Simulation summary

Ca2Mo3O8 (space group P63mc) by r2SCAN+U → atomic volume 12.6 A^3/atom